Calculated properties

amorphous Ga-Zn oxide (Ga:Zn = 5:1), Ga atom (bonded to 4 O; 3.59 Å from the defect) at interstitial H (charge -1; as H on metal; nearest metals Zn at 1.7 Å, Ga at 1.7 Å, Zn at 2.5 Å, Ga at 2.9 Å and Ga at 3.1 Å); HSE06 on r2SCAN geometries (remark: such values missed their lab check; a learned potential made the glass; usually not the lowest form at this charge); ⁷¹Ga quadrupole coupling C_Q (eQV_zz/h): 20.6 MHz
amorphous In-Ga oxide (In:Ga = 1:5), Ga atom (bonded to 4 O; 2.23 Å from the defect) at interstitial H (charge -1; as H on metal; nearest metals Ga at 1.5 Å, Ga at 2.2 Å, Ga at 2.6 Å, Ga at 3.2 Å and Ga at 3.3 Å); r2SCAN meta-GGA (remark: such values missed their lab check; a learned potential made the glass; usually not the lowest form at this charge); ⁷¹Ga quadrupole coupling C_Q (eQV_zz/h): -16.9 MHz; η_Q: 0.63
amorphous 1:4:1 indium-gallium-zinc oxide, Ga atom (bonded to 5 O; 3.66 Å from the defect) at an O vacancy holding one H (charge -1; as H on metal; the missing O was bonded to 3 Ga and 1 Zn; nearest metals Ga at 1.5 Å, Ga at 1.8 Å, Zn at 2.2 Å, Ga at 2.4 Å and Zn at 3.4 Å); HSE06 on r2SCAN geometries (remark: such values missed their lab check; a learned potential made the glass; it may ionize in a larger cell; metals trap two of the electrons, and in HSE06 such forms are almost never as stable as charge +1); ⁷¹Ga quadrupole coupling C_Q (eQV_zz/h): 17.5 MHz
a-Ga-Zn-O (cation ratio Ga:Zn = 1:1), Ga atom (bonded to 4 O; 3.05 Å from the defect) at interstitial H (charge +1; as a hydroxyl; nearest metals Zn at 2.3 Å, Zn at 2.3 Å, Ga at 2.4 Å, Zn at 2.5 Å and Ga at 3.0 Å); r2SCAN meta-GGA (remark: such values missed their lab check; a learned potential made the glass); ⁷¹Ga quadrupole coupling C_Q (eQV_zz/h): -9.5 MHz; η_Q: 0.81
a-Ga-Zn-O (cation ratio Ga:Zn = 2:1), Ga atom (bonded to 4 O; 3.47 Å from the defect) at interstitial H (charge -1; as a hydroxyl; nearest metals Ga at 2.4 Å, Ga at 2.5 Å, Ga at 2.6 Å, Ga at 2.8 Å and Zn at 3.0 Å); HSE06 on r2SCAN geometries (remark: such values missed their lab check; a learned potential made the glass; metals trap two of the electrons; includes a lasting rearrangement of the glass); ⁷¹Ga quadrupole coupling C_Q (eQV_zz/h): 14.5 MHz
Ga2O3 (amorphous), Ga atom (bonded to 5 O; 3.77 Å from the defect) at an O vacancy holding one H (charge -1; as H on metal; the missing O was bonded to 3 Ga; nearest metals Ga at 1.7 Å, Ga at 1.9 Å, Ga at 2.1 Å, Ga at 3.1 Å and Ga at 3.3 Å); HSE06 on r2SCAN geometries (remark: such values missed their lab check; a learned potential made the glass; metals trap two of the electrons; includes a lasting rearrangement of the glass; the sign means little, as η is near 1); ⁷¹Ga quadrupole coupling C_Q (eQV_zz/h): 31.8 MHz
a-In-Ga-O (cation ratio In:Ga = 1:2), Ga atom (bonded to 5 O; 3.25 Å from the defect) at interstitial H (charge +1; as a hydroxyl; nearest metals Ga at 2.2 Å, Ga at 2.4 Å, Ga at 2.5 Å, In at 2.9 Å and Ga at 3.3 Å); r2SCAN meta-GGA (remark: such values missed their lab check; a learned potential made the glass); ⁷¹Ga quadrupole coupling C_Q (eQV_zz/h): -13.6 MHz; η_Q: 0.84
amorphous 3:2:1 indium-gallium-zinc oxide, Ga atom (bonded to 6 O at 1.88 to 2.31 Å), quenched, defect-free, sample ID 6; LAK on r2SCAN geometries (remark: such values missed their lab check; a learned potential made the glass); ⁷¹Ga quadrupole coupling C_Q (eQV_zz/h): -25.5 MHz
a-In-Ga-O (cation ratio In:Ga = 1:1), Ga atom (with a share of the trapped electrons; neighbours O at 1.89, 1.93 and 1.96 Å; nearest metal In at 2.77 Å; 1.69 Å from the defect) at an O vacancy with one H 3.2 Å away (charge -1; as H on metal; the missing O was bonded to 3 In and 1 Ga; the metals nearest to the vacant site are Ga at 1.7 Å, In at 1.8 Å, In at 2.5 Å, Ga at 3.6 Å and Ga at 3.7 Å); HSE06 on r2SCAN geometries (remark: such values missed their lab check; a learned potential made the glass; metals trap two of the electrons, and in HSE06 such forms are almost never as stable as charge +1); ⁷¹Ga quadrupole coupling C_Q (eQV_zz/h): -27.6 MHz; η_Q: 0.11
a-InGaZnO4 (cooling rate 3 K/ps), Ga atom (bonded to 4 O; 2.70 Å from the defect) at an O vacancy (charge +2; the missing O was bonded to 2 In and 2 Zn; nearest metals Zn at 2.1 Å, In at 2.2 Å, In at 2.3 Å, Zn at 2.5 Å and Ga at 2.7 Å); HSE06 on r2SCAN geometries (remark: such values missed their lab check; a learned potential made the glass; includes a lasting rearrangement of the glass); ⁷¹Ga quadrupole coupling C_Q (eQV_zz/h): 15.1 MHz